Calculated properties

DFT (r2SCAN) run on Mg2Au (space group P6_222) finished: hyperbolic window width ΔE = 0.00 eV, metric chroma (C*) = 2, L* value = 93, a* (redness/greenness) = -1, yellowness (b*) = 2, smallest eigenvalue of the plasma frequency tensor = 5.79 eV
DFT (r2SCAN) run on CaAl2 (space group P6/mmm) finished: hyperbolic window width ΔE = 0.26 eV, metric chroma (C*) = 4, L* value = 81, a* (redness/greenness) = 0.00, yellowness (b*) = 4, smallest eigenvalue of the plasma frequency tensor = 5.04 eV
r2SCAN+rVV10 run on In3Se4 (space group R-3m) finished: hyperbolic window width ΔE = 0.81 eV, metric chroma (C*) = 8, L* value = 60, a* (redness/greenness) = -3, yellowness (b*) = -8, smallest eigenvalue of the plasma frequency tensor = 1.20 eV
DFT (r2SCAN) run on LaScTe2 (space group R-3m) finished: hyperbolic window width ΔE = 0.00 eV, metric chroma (C*) = 22, L* value = 46, a* (redness/greenness) = 20, yellowness (b*) = -8, smallest eigenvalue of the plasma frequency tensor = 4.36 eV
r2SCAN+rVV10 run on InSn4Sb5 (space group R3m) finished: hyperbolic window width ΔE = 0.00 eV, metric chroma (C*) = 0.0, L* value = 94, a* (redness/greenness) = 0.00, yellowness (b*) = 0.0, smallest eigenvalue of the plasma frequency tensor = 4.92 eV
DFT (r2SCAN) run on Zr2CN (space group P63/mmc) finished: hyperbolic window width ΔE = 0.27 eV, metric chroma (C*) = 4, L* value = 67, a* (redness/greenness) = 4, yellowness (b*) = 0.0, smallest eigenvalue of the plasma frequency tensor = 3.60 eV
DFT (r2SCAN) run on Mg6GaGe2 (space group P-62m) finished: hyperbolic window width ΔE = 0.41 eV, metric chroma (C*) = 5, L* value = 84, a* (redness/greenness) = -5, yellowness (b*) = -1, smallest eigenvalue of the plasma frequency tensor = 2.77 eV
DFT (r2SCAN) run on Na2PtIn (space group F-43m) finished: hyperbolic window width ΔE = 0.00 eV, metric chroma (C*) = 19, L* value = 84, a* (redness/greenness) = 5, yellowness (b*) = 18, smallest eigenvalue of the plasma frequency tensor = 5.86 eV